{"compound": "Hg2OCl", "space_group": "P-1, No. 2", "method": "r2SCAN+rVV10", "shear modulus μ [GPa]": 6, "modulus of elasticity in tension [GPa]": 18}
{"compound": "ZnScInSnO6", "space_group": "R3", "method": "r2SCAN meta-GGA", "shear modulus μ [GPa]": 78, "modulus of elasticity in tension [GPa]": 205}
{"compound": "lithium protactinium oxide (LiPa3O8)", "space_group": "I4/mmm, No. 139", "method": "r2SCAN meta-GGA", "shear modulus μ [GPa]": 77, "modulus of elasticity in tension [GPa]": 204}
{"compound": "tungsten molybdenum boride (WMoB2)", "space_group": "I4_1md, No. 109", "method": "r2SCAN meta-GGA", "shear modulus μ [GPa]": 219, "modulus of elasticity in tension [GPa]": 543}